When Os3As4Te2 (space group P21/c) is calculated with r²SCAN, the net magnetic moment is 0.0 μB per atom.
When MnFe2HfO6 (space group R3) is calculated with r²SCAN+U, the net magnetic moment is 0.5 μB per atom.
When KBiSI2 (space group P2_1/m) is calculated with r²SCAN, the net magnetic moment is 0.0 μB per atom.
We ran GGA-PBE on BaAuAl2Ge (space group I4mm) and found that its net magnetic moment is 0.0 μB per atom.
We ran HSEsol on Li5GaSe4 (space group P-42m) and found that its net magnetic moment is 0.0 μB per atom.
We ran r²SCAN on EuAu4Ge2 (space group Cmmm) and found that its net magnetic moment is 0.0 μB per atom.
We ran r²SCAN on Zn2Be5Se2I10 (space group P1) and found that its net magnetic moment is 0.0 μB per atom.
We ran r²SCAN0 on LiRaF3 (space group P4/nmm) and found that its net magnetic moment is 0.0 μB per atom.
We ran r²SCAN on LuYFe3Co (space group P6_3mc) and found that its net magnetic moment is 1.2 μB per atom.
We ran GGA-PBE on Rb2LuCl5 (space group C2) and found that its net magnetic moment is 0.0 μB per atom.
When CaCO3 (space group P3221) is calculated with HSE, the net magnetic moment is 0.0 μB per atom.
We ran r²SCANh on K6CrSbTe3 (space group P6_3mc) and found that its net magnetic moment is 0.3 μB per atom.
We ran r²SCAN on Y2ScSi2 (space group P4/mbm) and found that its net magnetic moment is 0.1 μB per atom.
We ran r²SCAN on ScBeC2 (space group P4/nmm) and found that its net magnetic moment is 0.0 μB per atom.
When Rb2NaMoF6 (space group Fm-3m) is calculated with GGA-PBEsol, the net magnetic moment is 0.0 μB per atom.
We ran GGA-PBE on KSrCoH6 (space group P63mc) and found that its net magnetic moment is 0.0 μB per atom.
When Bi3Al2Te3I3Br6 (space group Cm) is calculated with r²SCAN+D4, the net magnetic moment is 0.0 μB per atom.
We ran r²SCAN on SrCuN (space group Pnma) and found that its net magnetic moment is 0.0 μB per atom.
We ran optB86b-vdW on SrHSeBr (space group C2/m) and found that its net magnetic moment is 0.0 μB per atom.
We ran r²SCAN+rVV10 on KCd4Sb3 (space group R-3m) and found that its net magnetic moment is 0.0 μB per atom.
We ran r²SCAN on Li4BN2I (space group I4_1/amd) and found that its net magnetic moment is 0.0 μB per atom.
We ran r²SCAN on Gd2AlGe2 (space group Immm) and found that its net magnetic moment is 3.0 μB per atom.
When Pd6Au2B (space group Fm-3m) is calculated with r²SCAN, the net magnetic moment is 0.0 μB per atom.
When RbFeCl4 (space group I4_1/a) is calculated with r²SCAN+U, the net magnetic moment is 0.0 μB per atom.
When Cu2BeSiTe4 (space group I-4) is calculated with r²SCAN+rVV10, the net magnetic moment is 0.0 μB per atom.
When Li2SrCaBi2 (space group P-3m1) is calculated with r²SCAN, the net magnetic moment is 0.0 μB per atom.
We ran r²SCAN+U on TmCrO3 (space group Pnma) (remark: 4f moments left out) and found that its net magnetic moment is 0.0 μB per atom.
We ran HSE on NaTaB2O6 (space group Pmn21) and found that its net magnetic moment is 0.0 μB per atom.
When KCr2F5 (space group P4/mmm) is calculated with r²SCAN+U+rVV10, the net magnetic moment is 0.0 μB per atom.
We ran r²SCAN on LaTi2PtAl5 (space group I4mm) and found that its net magnetic moment is 0.1 μB per atom.
When cubic RbPbBr3 (space group Pm-3m) is calculated with HSEsol, the net magnetic moment is 0.0 μB per atom.
When Be3O(BO3)Br (space group C2) is calculated with r²SCAN+rVV10, the net magnetic moment is 0.0 μB per atom.